rev-vdW-DF2 on r²SCAN+rVV10 geometries gives the reaction Ge-S + H2O → Ge-OH + H-S of one molecule with one Ge-S bond in a-GeS₂ (site selected as typical, Ge–S distance 2.23 Å, first shell of 4 S for the attacked Ge and 2 Ge for the leaving S, Ge–S–Ge = 109°) (remark: barely checked against measurements; a learned potential made the glass; probably about 0.2 eV too low, to judge by coupled cluster on molecules) an E(TS) − E(free molecule) − E(empty glass) of 0.77 eV.
HSE06 (partly with r²SCAN force constants) + T-matrix and Boltzmann transport predicts that an iodine dopant on a phosphorus site in zinc-blende InP in F4̄3m, no. 216 (charge state +2, free-carrier scattering neglected, defect concentration 1 × 10²⁰ cm⁻³) (remark: the same calculation in r2SCAN missed its lab check on dopants that give free carriers) has a κL (300 K, defect mass perturbation only) of 35.8 W/m-K.
B2GP-PLYP-D3(BJ)//ωB97X-D3(BJ) gives electron-impact cracking of BCl₃(OH₂) gas to BCl₃⁺ + H₂O + 2e⁻ (remark: not checked against measurements) a thermochemical onset at 0 K of 11.57 eV.
HSE06 on r²SCAN geometries predicts that an O atom (neighbours Ga at 1.91 Å (which has 5 O), Zn at 1.94 Å (4 O), Zn at 2.07 Å (4 O), Zn at 2.22 Å (4 O); 3.93 Å from the defect) at an O vacancy (charge 0; the missing O was bonded to 3 In and 1 Ga; nearest metals Ga at 1.7 Å, In at 2.2 Å, In at 2.5 Å, In at 2.6 Å and Zn at 3.1 Å) in amorphous InGaZnO_x (In/Ga/Zn molar ratio 1/3/2) (remark: such values missed their lab check; a learned potential made the glass) has an oxygen-17 quadrupolar coupling C_Q of 4.18 MHz and a quadrupolar asymmetry parameter ηQ of 0.40.
rev-vdW-DF2 on r²SCAN+rVV10 geometries predicts that Sr (single atom) / free-standing 1L h-BN with tetravacancy (1 B + 3 adjacent atoms missing) (remark: the same calculation in r2SCAN+rVV10 missed its lab check) has an E_bind at the most favourable binding site, free-atom reference, positive when bound of 0.83 eV, a ΔETS for atom permeation, referenced to the gas-phase atom of 0.72 eV, an energy relative to an adatom on the pristine sheet at its deepest site of -0.61 eV and an energy of the penetration transition state referenced to the adatom on the pristine sheet of 0.94 eV.
scalar-relativistic r²SCAN gives an isolated neutral S–Tl atom pair (lowest electronic state found, classical scattering, repulsive part of the potential, vs. center-of-mass energy) (remark: not checked against measurements) a MTCS at 100 eV of 4.34 Å², a MTCS at 300 eV of 2.70 Å², a MTCS at 1000 eV of 1.46 Å² and a MTCS at 3000 eV of 0.743 Å².
r²SCAN+rVV10//rev-vdW-DF2 predicts that Mo(CO)₆ adsorbed on the Mo/N-terminated (001) surface of β-Mo₂N (remark: the same calculation in rev-vdW-DF2 missed its lab check) has an Ead (negative = bound) of -4.10 eV and a formation energy w.r.t. Mo(s) + CH₄(g) + H₂O(g) + H₂(g) of 9.06 eV.
DD-PBE0 + transition-state theory with r²SCAN prefactors predicts that an O vacancy in amorphous Ga-Zn oxide (Ga:Zn = 1:5) (150-atom sample no. 6) (remark: a learned potential made the glass; not checked against measurements; corrected for the glass's own relaxation) has a log10 of the defect diffusion coefficient in cm²/s at 100 °C, with the Fermi level at the CBM and trapping at charge 0 of -28.4, a log10 of the defect diffusion coefficient in cm²/s at 200 °C, with the Fermi level at the CBM and trapping at charge 0 of -22.4, a log10 of the defect diffusion coefficient in cm²/s at 300 °C, with the Fermi level at the CBM and trapping at charge 0 of -18.5 and a log10 of the defect diffusion coefficient in cm²/s at 400 °C, with the Fermi level at the CBM and trapping at charge 0 of -15.7.
ωB97M-V//ωB97X-D3(BJ) gives La⁺ production in the gas phase through e⁻ + LaO → La⁺ + O + 2e⁻ (remark: not checked against measurements; unsure, as CCSD(T) disagrees; an atom's spin-orbit lowering may be too small) a thermochemical onset at 0 K of 13.22 eV.
PBEsol ΔSCF on r²SCAN+rVV10 geometries predicts that a C atom (bonded to H, O and 2 C) of intact adsorbed iPrOH on O-covered Mo(110) (0.50 ML, threefold sites, 2×1) (adsorbed at an areal density of 0.89/nm²) (remark: not checked against measurements) has a core-level C 1s binding-energy shift (relative to C bonded to H, O and 2 C in gaseous iPrOH, after adding the adsorbate-free surface's work function) of -0.39 eV.
RPBE + transition-state theory with a kT/h prefactor predicts that a Si dangling bond (backed by three C) near the interface of SiO2 on 4H-SiC(11-20) (0.8 Å into the 4H-SiC from interface 1, total charge 0, reaction: Si• + H2 → Si-H + H) (remark: one path at one site in one model; the same calculation in HSE06 missed its lab check) has a log10(k_forward [s⁻¹]), ZPE included, at 125 °C of 4.5 and a log10(k_forward [s⁻¹]), ZPE included, at 400 °C of 8.2.
r²SCAN with HSE06 band edges predicts that lithium on a lattice site in diamond (C) (remark: the host's gap may be too narrow) has a charge-state transition level (0/+) referenced to the VBM of 1.10 eV, a charge-state transition level (0/+) under the CBM of 4.20 eV, a charge-state transition level (-/0) referenced to the VBM of 2.51 eV and a charge-state transition level (-/0) under the CBM of 2.79 eV.
HSE06 gives nitrogen substituting for oxygen in amorphous indium gallium zinc oxide (In:Ga:Zn = 4:2:3) (O site with Ga–O = 1.85 Å and In–O = 2.09, 2.14 Å before defect formation) (remark: a learned potential made the glass; not checked against measurements, and a related check on crystals missed; a single hole may be bound too weakly; one site in one model; includes a lasting rearrangement of the glass) a correlation energy U including structural relaxation of 0.77 eV.
transition-state theory on r²SCAN+rVV10 predicts that the reaction [C6H6N]* + Ru(dmbd)(CO)3 → [C6H6N]Ru(dmbd)(CO)2* + CO (Ru(dmbd)(CO)3 = tricarbonyl(2,3-dimethylbutadiene)ruthenium) at a full inhibitor layer of aniline (bound by aniline → C6H6N* + ½ H2; 1.9 per nm²) on clean (0001) surface of ruthenium (1.57 nm² periodic slab, gas held at 10 Pa) (remark: not checked against measurements; from a constrained structure, not a true saddle; the product can fall back, so it assumes a further step that takes 1 s; with estimated vibrations) has a log10(net TOF / s⁻¹) at 150 °C, without competing reactions of 1.2, a log10(net TOF / s⁻¹) at 250 °C, without competing reactions of 0.4 and a log10(net TOF / s⁻¹) at 350 °C, without competing reactions of -0.7.
r²SCAN-D4//ωB97X-D3(BJ) predicts that the gas-phase dissociative ionization e⁻ + NiCp(allyl) → Ni(allyl) + Cp⁺ + 2 e⁻ (remark: not checked against measurements) has a thermochemical onset at 0 K of 12.39 eV.
RPBE on rescaled r²SCAN geometries predicts that a freestanding 0.66-nm-thick (0001)-oriented thin film of niobium silicide NbSi₂ in P6₂22, no. 180 (3-layer slab) has a N(EF) of 0.784 states/(eV atom).
optB88-vdW//rev-vdW-DF2 gives the reaction Ir(CH2CHCH2)(CO)3* → Ir(CO)3* + CH2CHCH2* on Si-terminated IrSi(011) (axes b < a < c) (remark: the same calculation in rev-vdW-DF2 missed its lab check) an activation energy from the adsorbed reactant of 0.23 eV and a saddle-point energy with respect to the gaseous reactant of -2.59 eV.
r²SCAN+rVV10//rev-vdW-DF2 predicts that the reaction AlH(CH3)F* → Al(CH3)F* + H* on Al/Ir-terminated IrAl(110) (remark: the same calculation in rev-vdW-DF2 missed its lab check; a bond is so stretched that an adsorbate may be little more than its pieces; no saddle was found on the path) has an E_max(proposed path) − E(adsorbed reactant) of 0.25 eV.
HSE06+rVV10 on r²SCAN+rVV10 geometries predicts that one Bi atom on free-standing monolayer 1H-MoTe2 with two Te vacancies, one in each face and as close as they can be (where it lands, in a periodic sheet of 61 atoms) has a highest occupied eigenvalue aligned to the electrostatic vacuum potential on the atom's side of -5.12 eV and a LUMO level, with the atom-side vacuum level as zero of -4.58 eV.
ωB97M-V/SMD//B3LYP-D4 gives the reaction of HCl with the hafnium silicate model compound HfF₃-OSi(OH)₃ to break the Hf–O bond under aqueous conditions (extra explicit H2O: 3, etchant: 1 mol/L, preassociated, pathway: metal binds incoming ligand first) (remark: this method missed its lab check; includes the metal's uptake of water; the metal may hold too few waters; forms with a further bridge, which can be much lower, were left out) a ΔEel(separated reactants → reactant complex) of -132.6 kJ/mol, an electronic energy of the Hf–Cl bond-forming first transition state with respect to the separated reactants of -111.5 kJ/mol, a ΔE_elec (separated reactants → INT, bond intact, new metal-bound group other than H2O) of -137.1 kJ/mol, an Eel(TS2, Hf–O cleavage) − Eel(separated reactants) of -121.9 kJ/mol and an electronic energy of the exit-channel complex relative to the separated-reactant asymptote of -145.9 kJ/mol.
LDA gives Y,Ge-codoped t-Hf₀.₅Zr₀.₅O₂ (P42/nmc) with 12.5% Y and 6.25% Ge on the cation sublattice and 3.12% of O sites vacant for charge compensation (fully relaxed, single Hf₁₃Zr₁₃Y₄Ge₂O₆₂ SQS) (remark: the same calculation in r2SCAN+rVV10 missed its lab check) a total energy difference with respect to the polar Pca2_1 polymorph of -52.7 meV per formula unit.
r²SCAN+rVV10 predicts that the reaction RuO4 → RuO4* (with its Ru=O added across a bond of the surface's Si, which opens) on non-crystalline Si₃N₄ with areal densities of 4.3 F and 4.3 NH per square nanometre (A = 1.16 nm² per cell) (remark: not checked against measurements; its edge-sharing tetrahedra may be unusually reactive; one patch of a glass that a learned potential made; the slab has a lower form) has a reaction energy from the separated reactants to the adsorbed products, with the surface annealed of -0.26 eV.
r²SCAN+rVV10 gives SF₄ adsorbed on the clean, buckled-dimer Ge(100)-p(2×2) surface (non-dissociative adsorption, θ = 0.78 nm⁻²) (remark: at best metastable, as a reacted form is lower in r2SCAN+rVV10) a shortest S-Ge bond length between adsorbate and surface of 2.80 Å and a largest adsorption-induced change in S-F bond length of 0.073 Å.
r²SCAN+rVV10+SOC predicts that bromine on the nitrogen site in freestanding monolayer h-BN (remark: the conduction band edge is a weakly bound state; such values missed their lab check) has a charge-state transition level (+/2+) under the CBM of 6.13 eV, a charge-state transition level (0/+) under the CBM of 5.41 eV and a charge-state transition level (-/0) under the CBM of 0.49 eV.